Simulation summary

crystal, space group, system, theory, result
Hf2Zn3In, "Fmmm, orthorhombic", "neutral Zn monovacancy (VZn) (next to 6 Hf, 3 In and 2 Zn), 36-atom supercell, elemental reference states", PBEsol, E_f 1.99 eV
AlB2-type scandium diboride, -, "Cl dopant on a B site (ClB), 1/16 substitution", HSE06, N(E) within ~0.4 eV of E_F 0.201 states/eV per atom